Calculated properties

| crystal | space group | system | method | remark | work function [eV] |
|---|---|---|---|---|---|
| Mg<sub>2</sub>Pt<sub>3</sub>Al | #65 | (010) slab, 18.5 Å film | v2-sregTM | - | 4.6 |
| CaMg<sub>3</sub>Zn | #11 | (010) slab, 6.4 Å film | HISS | - | 3.3 |
| Mg<sub>4</sub>Zn<sub>3</sub> | #176 | (0001) slab, 11.5 Å film | r²SCAN+D3(BJ)-ATM | - | 3.9 |
| MnPt<sub>2</sub>Cu<sub>6</sub> | #12 | (100) slab, 10.5 Å film | LDA | not the ground state | 4.5 |
| Sc<sub>4</sub>Rh<sub>2</sub>CuZn | #166 | (10-10) slab, 6.6 Å film | HSE06 | - | 3.4 |
| CoAg3Cu2 | P3m1 | (11-20) surface, 6.8 Å film | PBEsol | - | 4.4 |
| SrIrRh<sub>2</sub>Ga<sub>4</sub> | #166 | (10-10) slab, 6.1 Å film | BLYP | - | 3.2 |
| HfTiGe<sub>4</sub> | #38 | (010) slab, 3.7 Å film | vdW-DF2 | - | 4.6 |
| Ti<sub>3</sub>MoGa<sub>2</sub> | #65 | (100) slab, 8.5 Å film | r2SCAN | - | 4.5 |
| Pd<sub>2</sub>Au<sub>2</sub>Ag<sub>3</sub> | #12 | (001) slab, 12.5 Å film | vdW-DF-C09 | - | 4.4 |
| δ-Pd<sub>2</sub>Al<sub>3</sub> | - | (10-10) slab, 10.9 Å film | r2SCAN | - | 4.6 |
| LaScSe<sub>2</sub> | - | film, in (11-20) orientation,, about 12 Å thick (on the ordered crystal's own axes) | r2SCAN | - | 2.5 |
| MoPt5 | P-62m | (10-10) surface, 16.6 Å film | HSE06 | - | 5.3 |
| BaSr2Ga2Si2 | - | (010) film, about 12 Å thick (on the ordered crystal's own axes), with La for the outermost Ba | r2SCAN | - | 3.6 |
| Y<sub>2</sub>NBi | - | film, in (100) orientation,, about 11 Å thick (on the ordered crystal's own axes), with Al for the outermost Y | HSE06 | - | 3.7 |
| Li<sub>2</sub>IrSi<sub>3</sub> | #194 | (10-10) slab, 8.6 Å film | HSE06 | - | 3.9 |